Simulation summary

Task: estimate the r²SCAN result for Al9Ir3La2 (Cmcm).
Answer: rigidity modulus 82 GPa and E 203 GPa

Task: estimate the r²SCAN result for sodium bismuth disulfide (Fd-3m).
Answer: ε_elec from r2SCAN 7.67

Task: estimate the r²SCAN result for the (10-17) surface plane of FeMn4V5 (R-3m).
Answer: specific surface energy 2.4 J m⁻²

Task: estimate the r²SCAN+rVV10 result for As4CdGa2Si (I-4).
Answer: atomic volume 23 Å³/atom

Task: estimate the r²SCAN result for the (101) surface plane of copper monoxide (P4_2/mmc) (on: cation).
Answer: H2O adsorption energy (ΔE_ads) at a cationic metal or metalloid center -1.10 eV

Task: estimate the the study of adsorption in HSE06 (starting from r²SCAN's structures) result for the (001) surface plane of Pd2Ru3Ta4 (I4/mmm).
Answer: H adsorption energy (HSE06) -0.10 eV, adsorption energy E_ads of CO calculated with the HSE06 hybrid functional -0.64 eV and difference in adsorption energy (H minus CO) at the HSE06 level 0.53 eV

Task: estimate the RPBE result for the (131) surface plane of AsLaRh2 (Cmcm).
Answer: ΔE_C (RPBE) 2.26 eV

Q: What does r²SCAN+U give for Ca4FeNi11O16 (P1)?
A: The ΔHf is -1.7 eV per atom.

Task: estimate the GGA-PBEsol result for Ba2PtAu2 (Cmcm).
Answer: atomic volume 28 Å³/atom

Task: estimate the r²SCAN+rVV10 result for the (10-1) surface plane of Cu2OSc6 (P2_1/c).
Answer: electron work function 2.8 eV

Q: What does HSE give for moissanite-6H (carborundum)?
A: The computed minimum direct band gap is 4.13 eV, the density is 3.24 g/cc and the energy relative to the most stable decomposition products is -276 meV/atom.
When it is measured, the density is 3.2 g/cm³ (α (6H)). When SiC (cubic, F-43m) is measured, the smallest direct gap is 6.0 eV (300 K).

Task: estimate the r²SCAN result for the point defect V_C^{×} in C6ScZr5 (C2/m) (C-rich).
Answer: defect formation enthalpy ΔHf 0.4 eV

Q: What does G0W0@r²SCAN give for CdHgLi4S8Sn2 (P1)?
A: The one-shot GW band gap is 3.30 eV.

Q: What does rev-vdW-DF2 give for silver monofluoride (Cmcm)?
A: The ΔHf is -0.9 eV per atom.
In experiments on AgF (NaCl type, Fm-3m), the formation enthalpy is -48.5 kcal/mol (298 K).

Task: estimate the DD-r²SCANH with spin-orbit coupling result for GeO32Ti12W2 (C2).
Answer: computed band-gap energy 2.8 eV

Q: What does r²SCAN give for the (001) surface of MgAlF5 (C2/c)?
A: The specific surface energy is 0.6 J m⁻².

Q: What does r²SCAN+rVV10 give for Hg2Te3Zn (Cc)?
A: The bulk elastic modulus is 46 GPa.

Task: estimate the r²SCAN result for Pr4Ru3Rh12Hg9B8 (P-62m).
Answer: average surface energy of the equilibrium crystal shape 0.76 J m⁻², percentage of total facet area from the dominant form in the equilibrium morphology 59 %, flatness of the minimum-surface-energy crystal shape 2.92, elongation of the equilibrium crystal shape 1, Wadell sphericity of the Wulff polyhedron 0.75 and E_form (5 nm NP) -0.351 eV per atom

Task: estimate the r²SCAN result for the (111) surface of Bi2NiO4 (P4/ncc) (no spin).
Answer: specific surface energy 0.7 J m⁻²

Task: estimate the r²SCAN result for the (112) surface plane of In4NiSr (Cmcm) (no spin).
Answer: electron work function 3.7 eV

Q: What does r²SCAN give for B14O (R3m)?
A: The computed band-gap energy is 2.0 eV.

Q: What does r²SCAN give for MgTlAs (P21/m)?
A: The computed band-gap energy is 0.6 eV.

Q: What does r²SCAN give for Ge2NbTc4 (P4_2/mnm)?
A: The ΔHf is -0.1 eV per atom.

Q: What does r²SCAN give for BaSrSiS4 (Pnma)?
A: The density is 3.61 g/cc, the energy relative to the most stable decomposition products is 27 meV/atom and the cohesive energy Ec is 4.75 eV per atom.

Q: What does r²SCANh give for Cd27Be6Ga2S35 (P1)?
A: The atomic volume is 23 Å³/atom.

Task: estimate the r²SCAN result for Bi2Gd4O9 (P-3m1).
Answer: highest magnetic moment on any atom 6.84 μ_B, saturation magnetization 0.00 T and lowest energy among non-FM spin configurations, referenced to FM -4.2 meV per magnetic atom

Q: What does r²SCAN give for the (310) surface plane of Pd5Tl3 (Cmcm)?
A: The electron work function is 4.2 eV.

Q: What does r²SCAN+D4 give for the (0001) surface plane of BrGaTe (P3m1)?
A: The specific surface energy is 0.1 J m⁻².

Task: estimate the HSE result for GaP3Si2 (P4/m).
Answer: computed band-gap energy 1.1 eV

Q: What does HSE06+D3 give for Mg4CdS5 (I4/m)?
A: The magnetic moment is 0.0 μB per atom.

Task: estimate the r²SCAN result for Pt9Rh7Ta4 (P4/mmm).
Answer: bulk elastic modulus 281 GPa

Task: estimate the r²SCAN+U result for O4TiW (Cmmm).
Answer: highest magnetic moment on any atom 0.88 μ_B, saturation magnetization 0.00 T and lowest energy among non-FM spin configurations, referenced to FM -88 meV per magnetic atom